Fe3PtNi4 (Pmmm), neutral Ni vacancy, 32-atom cell by DFT (PBEsol) -> average displacement of first-nearest-neighbor atoms away from the defect site -0.017 Å, greatest distance moved by any host atom 0.069 Å
Au6CuPd (P4/mmm), Au_Cu^{×}, periodic cell with 32 atoms by r2SCAN meta-GGA -> average displacement of first-nearest-neighbor atoms away from the defect site 0.047 Å, greatest distance moved by any host atom 0.055 Å
N2OTi6 (P-31m), V_N^{×}, periodic cell with 27 atoms by r2SCAN meta-GGA -> average displacement of first-nearest-neighbor atoms away from the defect site 0.070 Å, greatest distance moved by any host atom 0.070 Å
Hg2Mg3Te6Zn (P3m1), V_Mg^{×} (site 3 of 3), periodic cell with 36 atoms by r2SCAN meta-GGA -> average displacement of first-nearest-neighbor atoms away from the defect site -0.129 Å, greatest distance moved by any host atom 0.148 Å
BiKLi6O6 (R-3m), V_Li^{×}, periodic cell with 28 atoms by r2SCAN meta-GGA -> average displacement of first-nearest-neighbor atoms away from the defect site 0.109 Å, greatest distance moved by any host atom 0.193 Å
AgCuGeHgSe4 (I-4), V_Ge^{×}, periodic cell with 32 atoms by r2SCAN meta-GGA -> average displacement of first-nearest-neighbor atoms away from the defect site -0.195 Å, greatest distance moved by any host atom 0.623 Å
AgAu4Sn3Sr2 (P-4m2), Sr_Sn^{×} (5-fold site), periodic cell with 30 atoms by r2SCAN meta-GGA -> average displacement of first-nearest-neighbor atoms away from the defect site 0.340 Å, greatest distance moved by any host atom 0.533 Å
ordered Mg0.125Cd0.25Zn0.625O (Pm), V_O^{×} (site 2 of 8), periodic cell with 32 atoms by HSE06 hybrid DFT -> average displacement of first-nearest-neighbor atoms away from the defect site -0.104 Å, greatest distance moved by any host atom 0.249 Å
ordered Cs1.5Rb0.5CuP (Pm), Cu_P^{×} (10-fold site), periodic cell with 32 atoms by r2SCAN meta-GGA -> average displacement of first-nearest-neighbor atoms away from the defect site -0.002 Å, greatest distance moved by any host atom 0.520 Å
PtPd (P-6m2), neutral Pt vacancy, 36-atom cell by r2SCAN meta-GGA -> average displacement of first-nearest-neighbor atoms away from the defect site -0.063 Å, greatest distance moved by any host atom 0.076 Å
GaPO2S2 (P1), neutral P-on-Ga antisite, 36-atom cell by HSE06 hybrid DFT (remark: doubtful: a label or description may not fit the structure that was computed) -> average displacement of first-nearest-neighbor atoms away from the defect site -0.314 Å
AuPd14Zr (P4/mmm), V_Pd^{×} (site 2 of 5), periodic cell with 32 atoms by r2SCAN meta-GGA -> average displacement of first-nearest-neighbor atoms away from the defect site -0.025 Å, greatest distance moved by any host atom 0.047 Å
Ag4Cu (I4/mmm), V_Ag^{×} (next to 8 Ag and 4 Cu), periodic cell with 25 atoms by r2SCAN meta-GGA -> average displacement of first-nearest-neighbor atoms away from the defect site -0.051 Å, greatest distance moved by any host atom 0.091 Å
Zr2Cu2GeSiP2 (P-4m2), neutral P-on-Cu antisite (site 2 of 2), 32-atom cell by r2SCAN meta-GGA -> average displacement of first-nearest-neighbor atoms away from the defect site 0.070 Å, greatest distance moved by any host atom 0.185 Å
Mo13Ta2 (P-1), V_Mo^{×} (site 4 of 7), periodic cell with 30 atoms by r2SCAN meta-GGA -> average displacement of first-nearest-neighbor atoms away from the defect site -0.008 Å, greatest distance moved by any host atom 0.038 Å
InSbTe2 (P4/mmm), Sb_In^{×}, periodic cell with 32 atoms by r2SCAN meta-GGA -> average displacement of first-nearest-neighbor atoms away from the defect site -0.038 Å, greatest distance moved by any host atom 0.044 Å
C2N5Nb6W (P1), N_C^{×} (next to 6 Nb), periodic cell with 28 atoms by r2SCAN meta-GGA -> average displacement of first-nearest-neighbor atoms away from the defect site 0.002 Å, greatest distance moved by any host atom 0.013 Å
Al2GaN2P (P1), V_P^{×} (next to 3 Al and 1 Ga), periodic cell with 24 atoms by r2SCAN meta-GGA -> average displacement of first-nearest-neighbor atoms away from the defect site -0.210 Å, greatest distance moved by any host atom 0.308 Å
AgCl6Cs2Ir (Fm-3m), V_Cs^{×}, periodic cell with 30 atoms by DFT (PBEsol) -> average displacement of first-nearest-neighbor atoms away from the defect site 0.030 Å, greatest distance moved by any host atom 0.269 Å
Mo2S8TaZr (P-6m2), Mo_S^{×} (site 2 of 4), periodic cell with 36 atoms by r²SCAN+rVV10 -> average displacement of first-nearest-neighbor atoms away from the defect site -0.205 Å, greatest distance moved by any host atom 0.396 Å
Ti2MoC2Si (P3m1), neutral Si vacancy (12-fold site), 48-atom cell by r2SCAN meta-GGA -> average displacement of first-nearest-neighbor atoms away from the defect site 0.007 Å, greatest distance moved by any host atom 0.185 Å
Re4Al11 (P-1), neutral Re-on-Al antisite (site 5 of 6), 30-atom cell by r2SCAN meta-GGA -> average displacement of first-nearest-neighbor atoms away from the defect site -0.013 Å, greatest distance moved by any host atom 0.132 Å
AsGa2InP2 (P3m1), V_P^{×} (site 1 of 4), periodic cell with 36 atoms by r2SCAN meta-GGA -> average displacement of first-nearest-neighbor atoms away from the defect site -0.087 Å, greatest distance moved by any host atom 0.567 Å
PuNi2Si2 (I4/mmm), neutral Ni vacancy, 40-atom cell by DFT (PBEsol) -> average displacement of first-nearest-neighbor atoms away from the defect site -0.181 Å, greatest distance moved by any host atom 0.183 Å
Ag5MgY2 (I4/mmm), V_Ag^{×} (next to 8 Ag, 2 Mg and 4 Y), periodic cell with 32 atoms by r2SCAN meta-GGA -> average displacement of first-nearest-neighbor atoms away from the defect site -0.062 Å, greatest distance moved by any host atom 0.323 Å
Al4As3In2Sb3 (P3m1), Sb_In^{×} (next to 4 As), periodic cell with 48 atoms by DFT (PBEsol) -> average displacement of first-nearest-neighbor atoms away from the defect site 0.106 Å, greatest distance moved by any host atom 0.116 Å
As3TeY4 (P63/mmc), V_As^{×} (site 2 of 2), periodic cell with 48 atoms by r2SCAN meta-GGA -> average displacement of first-nearest-neighbor atoms away from the defect site 0.046 Å, greatest distance moved by any host atom 0.071 Å
As5Ga5In2P2 (Imm2), V_As^{×} (site 5 of 5), periodic cell with 28 atoms by r2SCAN meta-GGA -> average displacement of first-nearest-neighbor atoms away from the defect site -0.148 Å, greatest distance moved by any host atom 1.067 Å
Cr2Ru (Fd-3m), neutral Cr vacancy, 24-atom cell by r2SCAN meta-GGA -> average displacement of first-nearest-neighbor atoms away from the defect site -0.166 Å, greatest distance moved by any host atom 0.174 Å
HC2N3 (Cmc21), V_H^{×}, periodic cell with 48 atoms by HSE06 hybrid DFT -> average displacement of first-nearest-neighbor atoms away from the defect site 0.078 Å, greatest distance moved by any host atom 0.145 Å
Al2Ga2Mg (I4/mmm), Al_Mg^{×}, periodic cell with 45 atoms by r2SCAN meta-GGA -> average displacement of first-nearest-neighbor atoms away from the defect site -0.006 Å, greatest distance moved by any host atom 0.015 Å
Ga6MgZr (P4/mmm), Ga_Mg^{×}, periodic cell with 32 atoms by r2SCAN meta-GGA -> average displacement of first-nearest-neighbor atoms away from the defect site -0.026 Å, greatest distance moved by any host atom 0.027 Å